Compound  Space group  Method  Remark  Energy of mixing from SrZrO3 and SrHfO3 in the Pmc21 structure [meV/atom]
ordered SrHf0.5Zr0.5O3  No. 83  GGA-PBEsol  doubtful: the cell and its end members may not have kept one structure  0.601